formula & symmetry & case & functional & remark & result & experimental value \\
\hline
NaAlMnO$_4$ & P6$_2$22 & - & PBE+U & - & lattice parameter a 5.941 Å; unit-cell parameter c 10.71 Å & - \\
WN$_2$ & P6$_3$/mmc & under uniaxial strain of -2.4% in the [0001] direction & GGA-PBE & - & lattice parameter a 2.954 Å; unit-cell parameter c 7.608 Å; density 12.23 g cm⁻³; mean nearest-neighbour distance 1.622 Å; minimum distance from W to its nearest neighbors 2.090 Å; longest W bond length in the first coordination shell 2.090 Å & unstrained WN2 (phase not stated): density 7.7 g/cm³ (298 K) \\
AgCu$_2$Ga & P4/mmm & - & r²SCAN & - & V/N 13.7 Å³/atom & - \\
C & - & atomically thin sheet, uniaxial strain ε$_{yy}$ = +2%, y in-plane and ⊥ shortest lattice vector & GGA-PBEsol & without LO-TO splitting & ω$_{max}$(Γ) 1551 cm^-1 & - \\
NiCuAl$_2$ & P2/m & - & WC & - & DOS within ~0.2 eV of E$_F$ 0.360 states/eV per atom; average Fermi velocity 6.714 10⁵ m/s & - \\
Pb$_2$HfTiO$_6$ & Pmm2 & - & GGA-PBE & - & calculated band-gap energy 2.36 eV & - \\
PdAs$_6$H$_{12}$O$_4$ & C2/m & - & HSEsol & - & calculated lowest direct band-gap energy E$_{dir}$ 1.762 eV & - \\
In3Ga & Fm-3m & - & PET-OMat-S (machine-learned potential) & - & ΔE$_f$ 0.04 eV per atom & - \\
cubic Ba$_2$BiSbO$_6$ & - & +2.4% (001) biaxial strain & r²SCAN & - & hole effective mass (harmonic mean over directions) 0.613 mₑ; total energy per atom referenced to zero strain 14.85 meV/atom; half-trace of the in-plane stress tensor (compression negative) 6.237 GPa & - \\
HfTi$_2$NbSi$_8$ & Pm & - & GGA-PBEsol & - & ΔE$_f$ -0.62 eV per atom & - \\
MnFe2Pd3Ni6 & Pmm2 & - & MACE-MPA-0 (machine-learned potential) & - & V/N 12.6 Å³/atom & - \\
CoPd & Pmmn & -0.75% biaxial strain in the (010) plane & MEAM (force field) & doubtful: it relaxed to a cell whose proportions differ from the given one's by over 8% & total energy per atom referenced to zero strain 2.358 meV/atom; half-trace of the in-plane stress tensor (compression negative) -3.897 GPa & - \\